First-principles data

r2SCAN ΔSCF on r2SCAN+rVV10 geometries predicts that a C atom (in C7H6O; bonded to H and 2 C; one of 5 alike) of reacted benzaldehyde (inserted into a surface Si-O bond) on non-crystalline SiO2 carrying 4.1 OH per nm² of surface (adsorption density 0.69 nm⁻²) (remark: not checked against measurements; one small patch, and a learned potential made the glass; the surface is metastable, as it has a lower form; other products may be lower) has a core-level C 1s binding-energy shift (relative to C bonded to H and 2 C in gaseous benzaldehyde, a mean over 5 such atoms) of -0.57 eV, an initial-state part of the C 1s shift (relative to C bonded to H and 2 C in gaseous benzaldehyde, a mean over 5 such atoms) of 0.07 eV and a final-state (screening) part of the C 1s shift (relative to C bonded to H and 2 C in gaseous benzaldehyde, a mean over 5 such atoms) of -0.64 eV.